{"formula": "single gas-phase pair of neutral He and Cu atoms", "case": "classical trajectories on the repulsive branch of the lowest potential curve found, He impinging on stationary Cu, laboratory impact energy", "xc": "scalar-relativistic r2SCAN", "remark": "not checked against measurements", "nuclear stopping cross section at 106 eV [eV Å²]": 13.6, "nuclear stopping cross section at 319 eV [eV Å²]": 19.9, "nuclear stopping cross section at 1063 eV [eV Å²]": 26.6, "nuclear stopping cross section at 3189 eV [eV Å²]": 28.8}
{"formula": "an isolated pair of neutral Na and As atoms", "case": "lowest electronic state found, classical scattering by the repulsive part of the potential, As striking Na at rest, by laboratory energy", "xc": "scalar-relativistic r2SCAN", "remark": "not checked against measurements", "nuclear stopping cross section at 426 eV [eV Å²]": 444, "nuclear stopping cross section at 1278 eV [eV Å²]": 790, "nuclear stopping cross section at 4259 eV [eV Å²]": 1280, "nuclear stopping cross section at 12777 eV [eV Å²]": 1750}
{"formula": "an isolated pair of neutral Cd and Re atoms", "case": "lowest electronic state found, classical scattering by the repulsive part of the potential, Cd striking Re at rest, by laboratory energy", "xc": "scalar-relativistic r2SCAN", "remark": "not checked against measurements", "nuclear stopping cross section at 160 eV [eV Å²]": 408, "nuclear stopping cross section at 481 eV [eV Å²]": 787, "nuclear stopping cross section at 1604 eV [eV Å²]": 1530, "nuclear stopping cross section at 4811 eV [eV Å²]": 2610}
{"formula": "an isolated pair of neutral Si and Sc atoms", "case": "lowest electronic state found, classical scattering by the repulsive part of the potential, Si striking Sc at rest, by laboratory energy", "xc": "scalar-relativistic r2SCAN", "remark": "not checked against measurements", "nuclear stopping cross section at 162 eV [eV Å²]": 250, "nuclear stopping cross section at 487 eV [eV Å²]": 425, "nuclear stopping cross section at 1625 eV [eV Å²]": 615, "nuclear stopping cross section at 4874 eV [eV Å²]": 811}
{"formula": "an isolated pair of neutral K and Sn atoms", "case": "lowest electronic state found, classical scattering by the repulsive part of the potential, Sn striking K at rest, by laboratory energy", "xc": "scalar-relativistic r2SCAN", "remark": "not checked against measurements", "nuclear stopping cross section at 404 eV [eV Å²]": 704, "nuclear stopping cross section at 1211 eV [eV Å²]": 1230, "nuclear stopping cross section at 4036 eV [eV Å²]": 2110, "nuclear stopping cross section at 12109 eV [eV Å²]": 3120}
{"formula": "single gas-phase pair of neutral Mg and Bi atoms", "case": "classical trajectories on the repulsive branch of the lowest potential curve found, Bi impinging on stationary Mg, laboratory impact energy", "xc": "scalar-relativistic r2SCAN", "remark": "not checked against measurements", "nuclear stopping cross section at 960 eV [eV Å²]": 747, "nuclear stopping cross section at 2879 eV [eV Å²]": 1360, "nuclear stopping cross section at 9598 eV [eV Å²]": 2330, "nuclear stopping cross section at 28795 eV [eV Å²]": 3460}
{"formula": "an isolated pair of neutral Be and Na atoms", "case": "lowest electronic state found, classical scattering by the repulsive part of the potential, Na striking Be at rest, by laboratory energy", "xc": "scalar-relativistic r2SCAN", "remark": "not checked against measurements", "nuclear stopping cross section at 355 eV [eV Å²]": 193, "nuclear stopping cross section at 1065 eV [eV Å²]": 283, "nuclear stopping cross section at 3551 eV [eV Å²]": 318, "nuclear stopping cross section at 10653 eV [eV Å²]": 299}
{"formula": "single gas-phase pair of neutral P and W atoms", "case": "classical trajectories on the repulsive branch of the lowest potential curve found, P impinging on stationary W, laboratory impact energy", "xc": "scalar-relativistic r2SCAN", "remark": "not checked against measurements", "nuclear stopping cross section at 117 eV [eV Å²]": 115, "nuclear stopping cross section at 351 eV [eV Å²]": 213, "nuclear stopping cross section at 1168 eV [eV Å²]": 372, "nuclear stopping cross section at 3505 eV [eV Å²]": 572}